As_Ga⁰ (next to 3 As and 1 P) in ordered GaP0.25As0.5Sb0.25 (space group P3m1) (32-atom cell) was studied in DFT-PBE, where its electronic density of states near the Fermi level (within about 0.4 eV) equals 0.132 states/eV per atom.